Calculated properties

According to HSE06, a (001) film of InI2 (about 11 Å thick, with Cl for the outermost I) has an electron affinity (EA) of 3.84 eV.
At the rev-vdW-DF2 level, TlSe-type TlInTe₂(101) (I4/mcm, tetragonal) (thickness t = 10.8 Å) shows an electron affinity (EA) of 4.29 eV.
At the HSE06 level, rhombohedral NaLuSe₂(11-20) (R-3m, rhombohedral) (thickness t = 4.0 Å) shows an electron affinity (EA) of 2.74 eV.
At the HSE06 level, tetragonal ZnO(110) (I4/m, tetragonal) (thickness t = 17.4 Å) shows an electron affinity (EA) of 3.81 eV. When ZnO (P63mc) is measured, the electron affinity is 4.5 eV.
According to r²SCAN, orthorhombic Rb₂Au₂SeTe(010) (Amm2, orthorhombic) (thickness t = 10.5 Å) (remark: doubtful: the cells may differ in a second way, such as a distortion that only some of them made, so their differences needn't come from the stated change) has an electron affinity (EA) of 2.28 eV.
According to r²SCAN, the (110) surface of K3NbSe2Te2 (Fmm2) (12.1 Å film) has an electron affinity (EA) of 3.69 eV.
At the SG4 level, a (010) film of Mg₅CdS₆ (≈11-Å-thick layer, film plane {110} in the underlying cubic frame, outermost S exchanged for Se) shows an electron affinity (EA) of 3.61 eV.
At the HSE06 level, trigonal RaAs₂O₆(10-11) (P-31m, trigonal) (thickness t = 7.0 Å) shows an electron affinity (EA) of 1.97 eV.